| Crystal | Space group | System | Functional | Modulus of rigidity [GPa] | Young's modulus [GPa] |
|---|---|---|---|---|---|
| Sr12Al14O32Te | I-4 | - | r²SCAN | 52 | 132 |
| pyrite-type CdS2 | Pa-3 | - | r²SCAN+rVV10 | 28 | 73 |
| Na2CuIn3Hf3S12 | P-1 | - | r²SCAN+rVV10 | 27 | 68 |
| Ni7Al2O10 | P-1 | - | r²SCAN+U | 109 | 275 |
| Pt3Ag2Au4 | C2/m | - | r²SCAN+rVV10 | 47 | 131 |
| Tl2Cu5Te5 | Cmcm | - | GGA-PBEsol | 14 | 37 |
| PdBi | P63/mmc | - | r²SCAN | 26 | 72 |
| Co2Ir5Zn | P-6m2 | - | r²SCAN | 151 | 386 |
| MnNi2Zn | Fm-3m | - | r²SCAN | 79 | 204 |
| NaLi4Ti10B24 | P6/mmm | - | r²SCAN | 62 | 148 |
| La4Rh7Ga6 | Im-3m | - | r²SCAN | 39 | 105 |
| YGeTe | P-3m1 | spin-paired calculation | r²SCAN+rVV10 | 13.2 | 35 |
| BaMgO2 | P3_121 | - | r²SCAN | 43 | 110 |
| In7As5Te3 | Cc | - | r²SCAN+rVV10 | 22 | 57 |
| Mg3Si2Te6 | P-31c | - | r²SCAN+rVV10 | 23 | 57 |
| K6Mo2O9 | Fm-3m | - | r²SCAN | 12 | 32 |